Calculated properties

LuScO3 (lutetium scandate) in P63cm
functional: r2SCAN meta-GGA
density: 6.89 g/cm³
energy above the convex hull of competing phases: 45 meV atom⁻¹
cohesive energy (E_coh): 7.19 eV per atom

cubic BeS (110) with a cubic In2O3 (110) overlayer
functional: r2SCAN+rVV10
W_sep: 2.15 J/m2
shortest distance across the interface: 1.57 Å
dipole-induced potential shift at the interface: -2.17 eV